compound, space group, case, functional, remark, result
MnSeTe, -, "two-dimensional crystal, two monolayers in the same orientation, selenium above manganese", DFT (PBEsol), -, net magnetic moment 0.99 μB per atom
MoNi3Pd4, P-4m2, -, PET-OMat-S (machine-learned potential), -, elastic constant C44 93.61 GPa; highest zone-centre vibration of the computed cell 229.0 cm⁻¹; Poisson's ratio (Hill average) 0.338; longitudinal speed of sound in a polycrystal 5.122 km/s; transverse speed of sound in a polycrystal 2.536 km/s; elastic Debye temperature 354.4 K
Cu₄LaMg₂Sm, P-6m2, (1+1) SL, HSE06 hybrid DFT, -, calculated band gap 0.00 eV
Mo2Ni3Pt3, R-3m, 1 + 1 superlattice, DFT (PBEsol), doubtful, net magnetic moment 0.26 μB per atom
HfZrTi2N4, P2/m, -, DFT (PBEsol), -, formation energy -1.93 eV per atom
Al₂MgS₂Se₂, P-4, (2+2) SL, HSE06 hybrid DFT, -, calculated band gap 4.05 eV
rock-salt indium(III) antimonide, -, -, r2SCAN meta-GGA, -, density of states within about 0.4 eV of the Fermi level 0.572 states/eV per atom
AgAuK₂P₂Rb₂, Pm, (2+2) SL, DFT (PBEsol), -, mean electron effective mass 0.33 electron masses
BaSrCa2Ag2, Amm2, 1 + 1 superlattice, r2SCAN meta-GGA, -, mean distance from Ba to its 14 nearest neighbours 3.838 Å
AgAuCdCuSc₄, R3m, (1+1) SL, WC, -, density of states within about 0.4 eV of the Fermi level 0.931 states/eV per atom
NbNiGe, Pnma, -, r2SCAN meta-GGA, -, volume 14.1 Å³ per atom
Sr2Fe2Bi2N, C2/m, -, PBEsol+DMFT, not the ground state, largest lasting moment of a d shell in the paramagnet 0.948 μB; largest instantaneous moment of a d shell 2.019 μB; mass enhancement of the quasiparticles 2.028